DFT results

HSE06 on r2SCAN geometries gives GaN in P63mc (wurtzite structure, in shear on (11-22) along [-1-123], other stresses relaxed) (remark: the same calculation in r2SCAN missed its lab check) an ideal shear strength (estimated at r2SCAN's peak strain) of 21.6 GPa.

HSE06 on r2SCAN geometries predicts that cubic MgO in Fm3̄m, No. 225 (in shear on (110) along [1-10], other stresses relaxed) (remark: the same calculation in r2SCAN missed its lab check; in r2SCAN an instability sets in before the peak) has an ideal shear strength (estimated at r2SCAN's peak strain) of 15.2 GPa.

DFT-r2SCAN predicts that hexagonal ZrB₂ in P6/mmm, No. 191 (AlB2-type structure, in shear on (11-22) along [11-2-3], other stresses relaxed) (remark: this method missed its lab check; in r2SCAN an instability sets in before the peak) has an ideal shear strength (first peak of the true stress) of 46.5 GPa and a ratio of the ideal strength to the shear modulus of 0.248.

HSE06 on r2SCAN geometries gives a periodically ordered alloy containing 1 In_Al per 8 Al lattice sites in AlN in P6₃mc, No. 186 (wurtzite structure, neutral Al7InN8 cell of symmetry P3m1, in shear on (10-10) along [-12-10], other stresses relaxed) (remark: not checked against measurements; earlier instabilities weren't tested) an ideal shear strength (estimated at r2SCAN's peak strain) of 17.6 GPa.

DFT-PBEsol gives hexagonal Si₃N₄ in P6₃/m, No. 176 (β-Si3N4-type structure, in shear on (01-10) along [2-1-10], other stresses relaxed) (remark: the same calculation in r2SCAN missed its lab check) an ideal shear strength (first peak of the true stress) of 17.4 GPa.

DFT-PBEsol gives cubic W in Im3̄m, No. 229 (in shear on (110) along [1-10], other stresses relaxed) (remark: the same calculation in r2SCAN missed its lab check) an ideal shear strength (first peak of the true stress) of 19.6 GPa.

DFT-r2SCAN predicts that a periodically ordered alloy containing 1 Mg_Ga per 8 Ga lattice sites in GaAs in F4̄3m, No. 216 (neutral Ga7MgAs8 cell of symmetry F-43m, in shear on (111) along [11-2], other stresses relaxed) (remark: not checked against measurements; earlier instabilities weren't tested) has an ideal shear strength (first peak of the true stress) of 4.93 GPa, an engineering shear strain at the peak stress of 31.5 % and a change in the ideal shear strength from the pure host's of -22.4 %.

DFT-r2SCAN predicts that a periodically ordered alloy containing 1 Pb_Si per 16 Si lattice sites in Si in Fd3̄m, No. 227 (neutral Si15Pb cell of symmetry F-43m, in shear on (111) along [11-2], other stresses relaxed) (remark: not checked against measurements; earlier instabilities weren't tested) has an ideal shear strength (first peak of the true stress) of 7.62 GPa, an engineering shear strain at the peak stress of 31.5 % and a change in the ideal shear strength from the pure host's of -19.4 %.

DFT-PBEsol gives cubic Ge in Fd3̄m, No. 227 (in shear on (111) along [-1-12], other stresses relaxed) (remark: the same calculation in r2SCAN missed its lab check; in r2SCAN an instability sets in before the peak) an ideal shear strength (first peak of the true stress) of 7.72 GPa.

RPBE predicts that cubic Fe in Im3̄m, No. 229 (in shear on (110) along [1-10], other stresses relaxed) (remark: the same calculation in PBEsol missed its lab check; functionals differ widely for this metal) has an ideal shear strength (first peak of the true stress) of 6.85 GPa.

DFT-PBEsol gives cubic C in Fd3̄m, No. 227 (in shear on (001) along [110], other stresses relaxed) (remark: the same calculation in r2SCAN missed its lab check; in r2SCAN an instability sets in before the peak) an ideal shear strength (first peak of the true stress) of 96.2 GPa.

DFT-PBEsol predicts that cubic TiN in Fm3̄m, No. 225 (in shear on (001) along [100], other stresses relaxed) (remark: the same calculation in r2SCAN missed its lab check) has an ideal shear strength (first peak of the true stress) of 40.0 GPa.